LAK on r2SCAN geometries run on Si3Ge:Tl (P-4m2, [Tl] = 3.8×10²⁰ cm⁻³, 1.04% of Si sites), ordered alloy, neutral dopants (periodic supercell), site neighbored by 2 Si and 2 Ge, pristine r2SCAN lattice, site symmetry mm2, spin-orbit coupling excluded (remark: not checked against measurements; another form is close in energy, and other methods may prefer it; its carriers are neither clearly free nor bound) finished: energy of the conduction valley at 0.33 along Γ→Z above the CBM, undoped host = 0.156 eV, change upon doping in the energy offset from the CBM of the conduction valley at fractional position 0.33 on the path from Γ to Z = 0.002 eV
TASK on r2SCAN geometries run on Si3Ge (P-4m2) with Bi on 3.12% of the Ge sites (3.8×10²⁰ cm⁻³), ordered alloy, periodic array of neutral dopants, at the undoped r2SCAN lattice, no spin-orbit coupling (remark: not checked against measurements) finished: energy of the conduction valley at 0.33 along Γ→Z above the CBM, undoped host = 0.254 eV, change upon doping in the energy offset from the CBM of the conduction valley at fractional position 0.33 on the path from Γ to Z = 0.108 eV
LAK on r2SCAN geometries run on Si3Ge (P-4m2) with As on 1.04% of the Si sites (3.8×10²⁰ cm⁻³), ordered alloy, periodic array of neutral dopants, site beside 2 Si and 2 Ge, at the undoped r2SCAN lattice, site symmetry mm2, no spin-orbit coupling (remark: not checked against measurements; another form is close in energy, and other methods may prefer it) finished: energy of the conduction valley at 0.33 along Γ→Z above the CBM, undoped host = 0.156 eV, change upon doping in the energy offset from the CBM of the conduction valley at fractional position 0.33 on the path from Γ to Z = -0.011 eV
r²SCAN run on Si3Ge:Sn (P-4m2, [Sn] = 1.9×10²⁰ cm⁻³, 0.521% of Si sites), ordered alloy, neutral dopants (periodic supercell), site neighbored by 2 Si and 2 Ge, pristine r2SCAN lattice, site symmetry mm2, spin-orbit coupling excluded (remark: not checked against measurements; another form is close in energy, and other methods may prefer it) finished: energy of the conduction valley at 0.33 along Γ→Z above the CBM, undoped host = 0.189 eV, change upon doping in the energy offset from the CBM of the conduction valley at fractional position 0.33 on the path from Γ to Z = 0.001 eV